A Cd-for-Zn substitution (Cd_{Zn}) in orthorhombic Pd-Au-Zn compound Pd₈AuZn₂ (Immm, #71) (1 of 6 replaced) was studied in GGA-PBEsol, where its substitution energy equals 0.67 eV.

Zn substituting for Pd (site 3 of 4) in Pd20Te7 (R-3) (1 in 20) was studied in PET-MAD-S 1.6 (machine-learned potential), where its substitution energy equals 0.28 eV.